hybrid DFT (HSE06) gives orthorhombic GaAlBAs₃ (Imm2) a calculated min. direct gap of 1.401 eV.
r²SCAN0 predicts that monoclinic InBiO₄ (P2/c) (on the lattice of YBiO4) has a calculated min. direct gap of 1.768 eV.
r²SCAN+D3(BJ) gives triclinic CdGaAlSSe₃ (P1) (+2% biaxial strain in the (001) plane, other dimensions held) a calculated min. direct gap of 2.330 eV.
HSEsol predicts that Al3PAs2 (P63mc) has a calculated min. direct gap of 2.597 eV.
SCAN0 gives orthorhombic ordered Mg₀.₇₅Zn₀.₂₅O (Cmmm) (+3.6% biaxial strain in the (001) plane) a calculated min. direct gap of 5.984 eV.
DFT (r2SCAN) predicts that trigonal GaAlAsSb (P3m1) has a calculated min. direct gap of 0.692 eV.
DD-RSH-CAM predicts that orthorhombic ordered Mg₀.₂₅Cd₀.₇₅F₂ (Immm) has a calculated min. direct gap of 9.735 eV.
HSE12 gives orthorhombic LuAlTa₂O₈ (Imm2) (on the lattice of ScAlTa2O8) a calculated min. direct gap of 4.959 eV.